When a Pd-on-Hf substitution in monoclinic HfO2 in #14 (charge 0, atom: Pd with 6 O at 1.96 to 2.16 Å, part of the defect) is calculated with HSE06 ΔSCF on r²SCAN geometries (remark: such values missed their lab check, which had only other elements), the Pd 3d binding energy minus that of palladium substituting for hafnium in charge state -2 is 3.50 eV.

We ran HSE06 on r²SCAN geometries on a Ga atom (neighbours O at 1.81, 1.85, 1.87 and 1.96 Å; nearest metal Ga at 2.80 Å; 4.53 Å from the defect) at an O vacancy (charge +1; the missing O was bonded to 3 Ga; nearest metals Ga at 1.7 Å, Ga at 2.3 Å, Ga at 3.1 Å, Ga at 3.3 Å and Ga at 3.6 Å) in non-crystalline Ga2O3 (remark: not checked against measurements; a learned potential made the glass; this method's Ga and In couplings were 30 to 70% too small in two measured radicals; the isotropic part lacks core polarization; this form is never the stable one in HSE06) and found that its a_iso for ⁶⁹Ga is 31.2 MHz, its principal value of A(⁶⁹Ga) with the smallest magnitude is 28.0 MHz, its intermediate-magnitude ⁶⁹Ga A-tensor principal component is 28.2 MHz and its ⁶⁹Ga hyperfine tensor eigenvalue of greatest magnitude is 37.5 MHz.

When the first intermediate in the aqueous cleavage of the Si-N bond of Si(NH2)(OH)2-NHSiH3 (a cluster model of silicon nitride) by H3PO4 (3 further explicit waters, etchant at 1 mol/L, associative path; at this point: adduct) is calculated with ωB97M-V/SMD//B3LYP-D4, the Si–N(leaving group) Wiberg bond index is 0.76, the IAO charge on the central Si atom is 1.81 e and the IAO charge on the leaving N is -1.19 e.

When the reaction Ru(cymene)(chd)* → Ru(chd)* + cymene* on Ru(0001) precovered with 10.1 H per nm² (1.59 nm² cell, chd: 1,3-cyclohexadiene, cymene: p-cymene) is calculated with r²SCAN+rVV10//rev-vdW-DF2 (remark: the same calculation in rev-vdW-DF2 missed its lab check on clean surfaces' barriers; the search may have missed a lower arrangement of the layer; the path may rise further; only an estimate, as no saddle converged), the E_TS − E_IS, with the adsorbed reactant as initial state is 1.01 eV.

We ran r²SCAN ΔSCF on r²SCAN+rVV10 geometries on an Al atom (bonded to 3 N) of gaseous tris(dimethylamido)aluminium (Al(NMe2)3) (isolated molecule) (remark: its lab check passed, but lacked some of these elements) and found that its E_B(Al 2p3/2) − E_B(Al 2p3/2 of Al bonded to 3 Cl in gas-phase AlCl3) is -3.96 eV, its initial-state part of BE(Al 2p3/2) − BE(2p3/2 of Al bonded to 3 Cl in AlCl3 gas) is -3.68 eV and its final-state contribution to the Al 2p3/2 core-level shift relative to Al bonded to 3 Cl in gas-phase AlCl3 is -0.28 eV.

We ran r²SCAN+rVV10 on Fe lattice-matched in-plane to an Rh(111) substrate (2 monolayers) (remark: the slab's magnetism may be an artefact) and found that its work function Φ is 4.67 eV, its shortest distance between the first layer and substrate Rh atoms is 2.57 Å, its Bader partial charge per atom in the first layer is 0.28 e, its surface-layer spin moment per atom, magnitude, from Hirshfeld analysis is 3.04 Bohr magnetons and its d-band center of the topmost atomic layer (E_F = 0) is -1.46 eV.

We ran rev-vdW-DF2 on interstitial oxygen just below the silicon-terminated (10-12) surface of TaSi2 (the most weakly bound atom of an adsorbed layer of 4.9 O atoms/nm² (5 per cell), with the others left on the surface, most stable site up to 2.15 Å deep) and found that its lowest of the three vibrational frequencies of O (host atoms fixed) is 311 cm-1, its ν_mid(O) (middle of 3 modes, fixed host) is 445 cm-1 and its vibrational wavenumber of O in the frozen host (highest of its three modes) is 839 cm-1.

We ran DFT (r2SCAN) on an O atom (bonded to 1 In and 2 Zn; 3.60 Å from the defect) at interstitial H (charge +1; as a hydroxyl; nearest metals Zn at 2.5 Å, In at 2.6 Å, Zn at 2.6 Å, Zn at 2.6 Å and Zn at 2.6 Å) in a-InZnO (In:Zn = 1:3) (remark: not checked against measurements; a learned potential made the glass; without the cell's charged background, about 0.2 eV higher per unit of positive charge; with the core hole its sign may differ) and found that its initial-state O 1s core-level shift (CLS) from the mean O binding energy in the defect-free film is -0.54 eV and its O 1s BE shift (initial state only, same atom, defective minus pristine) is -0.01 eV.

We ran r²SCAN+rVV10 on the ligand transfer F* + AlCl2(CH3) → Cl* + AlFCl(CH3), which hands Cl to a top Si atom (originally bonded to 3 O and 1 F) on α-cristobalite SiO2(101) with 4.9 F per nm² (1.63 nm² cell) (remark: this method missed its lab check on barriers; a higher saddle may lie on the way) and found that its energy barrier from the adsorbed state is 0.86 eV, its ΔE_TS (relative to the separated reactants) is 0.19 eV, its backward barrier from the adsorbed product state is 0.23 eV and its effective activation energy E_a,eff (largest uphill climb from any state to a later one, desorption included) is 0.98 eV.

When an Os-on-Zr substitution in monoclinic ZrO2 (net spin 3 μB at charge +1 and 2 μB at charge 0) is calculated with HISS (remark: such barriers missed their lab check, and real ones can be far lower), the electron capture barrier from Marcus theory (initial charge state +1) is 1.14 eV.

We ran DFT (r2SCAN) on a free-standing (110) slab, 0.63 nm thick, of RuAl in #221 (3 atomic layers, with 7.9 F atoms/nm² adsorbed in an ordered layer on the top face) and found that its DOS at E_F per conductor atom is 0.875 states/(eV atom).

When the gas-phase reaction BMe2(NCO) → BMe2 + NCO is calculated with ωB97M(2)//PBE0-D3(BJ) (remark: not checked against measurements), the BDE at 298 K is 574.4 kJ/mol.

When In adatom on a free-standing 1H-MoTe2 monolayer containing a single top-layer Te vacancy is calculated with rev-vdW-DF2 on r²SCAN+rVV10 geometries (remark: not checked against measurements; assumes that the spin changes freely), the through-layer migration barrier for an atom landing on the upper face, relative to its landing site is 3.49 eV and the energy barrier for penetration through the sheet from below, measured from the landing site is 2.69 eV.

When bis(N,N'-diisopropylacetamidinato)iron adsorbed on hydroxylated α-Al2O3(0001), with 15.3 bridging OH per nm² (coverage 0.73 per nm², intact) is calculated with HSE06-D3//r²SCAN+rVV10 (remark: not checked against measurements), the adsorption energy, defined as E(adsorbate/surface) − E(surface) − E(free adsorbate) is -1.37 eV.

When the complex formed by a substitutional Sb dopant and interstitial Cl in diamond cubic Si (net spin 1 μB at charge +1 and 0 μB at charge 0, in a metastable form at charge +1) is calculated with DD-r²SCAN (remark: it has rearranged away from the named sites; one charge is never the lowest (negative U); the pair isn't bound at some charges), the donor level (+1/0) above E_v is 0.44 eV and the donor level (+1/0) below E_c is 0.71 eV.

When a freestanding Hf0.5Zr0.5O2 membrane with (011) faces and 8 cation layers, derived from the polar oIII polymorph (Pca2_1) (polar axis c, Hf and Zr in alternate planes, with 3 HF taken up on each face per 37 Å² cell) is calculated with LDA on r²SCAN+rVV10 geometries (remark: not checked against measurements), the energy of the parent bulk crystal relative to the bulk monoclinic (P21/c) phase is 43.3 meV per cation.

We ran ωB97M-V/SMD//B3LYP-D4 with no outer waters on the aqueous conversion of [Cu(C5H7NO4)(H2O)]⁻ (distorted T-shaped, singlet, ligand bound by 1 amine N and 1 carboxyl O) to [Cu(C5H7NO4)(H2O)3]⁻ (tetrahedral, singlet, ligand bound by 1 amine N) (balanced by liquid water; ligand, in any protonation state: L-glutamate) (remark: not checked against measurements) and found that its change in standard Gibbs free energy at 25 °C is 25.2 kJ/mol.

We ran RPBE//r²SCAN+rVV10 on an inhibitor layer of imidazole (bound by imidazole → C3H3N2* + ½ H2) on bare TiN(100) (1.78 nm² cell) (remark: r2SCAN+rVV10 missed its lab check on layers' densities and losses) and found that its reaction energy per additional molecule on increasing the coverage from 0 to 0.6 nm⁻² is -0.12 eV, its reaction energy per additional molecule on increasing the coverage from 0.6 to 1.1 nm⁻² is 0.15 eV, its reaction energy per additional molecule on increasing the coverage from 1.1 to 1.7 nm⁻² is -0.01 eV, its reaction energy per additional molecule on increasing the coverage from 1.7 to 2.2 nm⁻² is 0.09 eV, its reaction energy per additional molecule on increasing the coverage from 2.2 to 3.4 nm⁻² is 0.42 eV and its reaction energy per additional molecule on increasing the coverage from 3.4 to 3.9 nm⁻² is 0.45 eV.

We ran scalar-relativistic CCSD(T) on an isolated system of one neutral cesium atom and one neutral osmium atom (lowest electronic state found, head-on collision, by centre-of-mass energy) (remark: not checked against measurements; lacks spin-orbit coupling, which matters here) and found that its distance of closest approach r_0 at E = 1 eV is 2.168 Å, its distance of closest approach r_0 at E = 3 eV is 1.992 Å, its distance of closest approach r_0 at E = 10 eV is 1.779 Å, its distance of closest approach r_0 at E = 30 eV is 1.552 Å and its distance of closest approach r_0 at E = 100 eV is 1.276 Å.

When the etch step *CoF + *F → CoF2(g) (the Co is an adatom, and takes F from the terrace) on (0001) surface of cobalt carrying 4.8 F per nm² on the terrace (0.84 nm² cell) is calculated with rev-vdW-DF2//r²SCAN+rVV10 (remark: not checked against measurements; the initial surface has a lower form), the energy of reaction to the adsorbed products, desorption energy not included is -0.14 eV.

We ran LAK on r²SCAN geometries on an O atom (neighbours Ga at 1.81 Å (which has 4 O), Ga at 1.89 Å (4 O), In at 2.18 Å (6 O); 2.69 Å from the defect) at an O vacancy (charge +1; the missing O was bonded to 2 Ga and 1 Zn; nearest metals Ga at 1.8 Å, Ga at 1.8 Å, Zn at 2.2 Å, Ga at 3.2 Å and In at 3.4 Å) in reduced-density amorphous InGaZnO4 (ρ = 5.24 g cm⁻³) (remark: a learned potential made the glass; this form is never the stable one in HSE06) and found that its site-projected s spin magnetisation (PAW sphere) is 0.006 electrons and its spin-up minus spin-down p occupancy of the atom's PAW sphere is 0.062 electrons.

We ran DFT (PBEsol) on Sc-doped polar orthorhombic Hf0.5Zr0.5O2 (Pca2₁) with Sc on 6.25% of cation sites and charge-compensating vacancies on 1.56% of O sites ((001) film at +2% biaxial strain, one quasi-random Hf15Zr15Sc2O63 cell, single domain, axis 1 the long one and 3 along the polarization as counted from fluorite) (remark: not checked against measurements) and found that its effective piezoelectric coefficient d33,f of a clamped film along the film normal is -5.52 pm/V.

When the gas-phase dissociation HfCl2(NMe2)2 → HfCl2(NMe2) + NMe2 is calculated with B2GP-PLYP-D3(BJ)//ωB97X-D3(BJ) (remark: not checked against measurements), the bond cleavage energy at 0 K is 4.25 eV.

When an O atom (bonded to 1 H at 0.97 Å, 2 Zn at 2.10 to 2.12 Å and 1 Hf at 2.25 Å; bonded to the added H; 1.3 Å into the amorphous InGaZn4O7 from the interface) at an O vacancy with added 2 H (charge +4; 1.2 Å into the amorphous InGaZn4O7 from the interface) in a stack of amorphous HfO2 on amorphous InGaZn4O7 is calculated with r²SCAN ΔSCF on HSE06 geometries (remark: atoms' shifts narrowly missed their lab check; one small model of the interface; includes a wider rearrangement of the stack; the passivant doesn't stay bonded at the defect), the O 1s core-electron binding energy shift (ΔCEBE), zeroed at the interior average of the amorphous InGaZn4O7 film without the defect is 2.78 eV.